Simulation summary

We ran r2SCAN+rVV10 on the polar Pca2₁ phase of Hf0.5Zr0.5O2 with 6.25 cat.% Sr and 12.5 cat.% Nb (fully relaxed Hf13Zr13Nb4Sr2O64 supercell, one special quasi-random structure) and found that its effective coordination number of Nb is 6.2, its average bond distance of Nb to its bonded neighbors is 2.036 Å, its effective coordination number of Hf is 6.6, its average bond distance of Hf to its bonded neighbors is 2.128 Å, its effective coordination number of Zr is 6.5 and its average bond distance of Zr to its bonded neighbors is 2.142 Å. When Sr-Nb co-doped m-HfO2 (P21/c), 6.25 cat% Sr and 12.5 cat% Nb (fully relaxed Hf26Nb4Sr2O64 supercell, one special quasi-random structure) is calculated with r2SCAN+rVV10, the effective coordination number of Nb is 6.2, the average bond distance of Nb to its bonded neighbors is 2.030 Å, the effective coordination number of Hf is 6.7, the average bond distance of Hf to its bonded neighbors is 2.127 Å, the effective coordination number of Sr is 6.8 and the average bond distance of Sr to its bonded neighbors is 2.373 Å. When Mg,Nb:HfO2, orthorhombic Pbcn, 3.12% Mg + 6.25% Nb on cation sites (fully relaxed Hf29Nb2MgO64 supercell, one special quasi-random structure) is calculated with r2SCAN+rVV10, the effective coordination number of Nb is 5.6, the average bond distance of Nb to its bonded neighbors is 1.982 Å, the effective coordination number of Hf is 5.8, the average bond distance of Hf to its bonded neighbors is 2.078 Å, the effective coordination number of Mg is 5.9 and the average bond distance of Mg to its bonded neighbors is 2.101 Å.